DFT results

Calculations on the reaction As (adatom) + Sb (top layer) → As (top layer) + Sb (adatom) (incorporation of an adatom) on clean (110) surface of GaSb (1.58 nm² supercell) with RPBE//r²SCAN+rVV10 (remark: not checked against measurements; includes a rearrangement of the surface) yield an incorporation energy (negative if favorable) of -0.28 eV.
With r²SCAN+rVV10, we obtain for the reaction Be (adatom) + Ga (top layer) → Be (top layer) + Ga (adatom) (incorporation of an adatom) on pristine GaP(110) (cell area 1.25 nm²) (remark: not checked against measurements) an incorporation energy, negative if favourable of -1.29 eV.
Calculations on the reaction Te (adatom) + P (top layer) → Te (top layer) + P (adatom) (incorporation of an adatom) on clean InP(110) (1.47 nm² cell) with ωB97M-V//r²SCAN+rVV10 (remark: not checked against measurements) yield an incorporation energy (negative if favorable) of 0.26 eV.
Calculations on the reaction Zn (adatom) + Ga (top layer) → Zn (top layer) + Ga (adatom) (incorporation of an adatom) on clean GaP(110) (1.25 nm² cell) with r²SCAN+rVV10 (remark: not checked against measurements) yield an incorporation energy, negative if favourable of -0.27 eV.